DFT results

β-Si3N4(10-10) with 4.5 NH2 and 4.5 NH per nm², etch step (*N)3Si(OH) + H2O(g) + H2O(g) → (*N)2Si(OH)2 + *NH + H2O(g) (H2O breaking the Si-N back bond, with a second H2O as the proton's relay), 1.32 nm² cell | RPBE//r2SCAN+rVV10 (remark: not checked against measurements; a better way to the gas may need less) | desorption energy of the gaseous product: -0.05 eV
(100) facet of LiF, ligand transfer F* + Hacac → acac* + HF, which hands acac to a top Li atom (originally bonded to 5 F), 1.18 nm² cell | r2SCAN+rVV10 (remark: not checked against measurements; includes a rearrangement after desorption; other bonds change too; the ligand ends on another atom) | desorption energy of the gaseous product: -0.18 eV
(100) silicon with a 2×1 dimer reconstruction and every dimer atom singly F-terminated, etch step (*Si)2SnF2 → the surface without it + SnF2(g) (SnF2 leaving; once the site has reacted with 1 F2; Sn in place of the reacting Si atom), 1.18 nm² cell | RPBE//r2SCAN+rVV10 (remark: r2SCAN+rVV10 missed its lab check on desorption; the product is barely a minimum) | desorption energy of the gaseous product: 0.11 eV
bare α-Al2O3(1-102), etch step *Al + *OH + HCl(g) → *Al-Cl + H2O(g) (HCl turning OH into H2O; once the site has reacted with 1 HCl), 1.22 nm² cell | HSE06-D3(BJ)//r2SCAN+rVV10 (remark: not checked against measurements; includes a rearrangement after desorption) | desorption energy of the gaseous product: 1.26 eV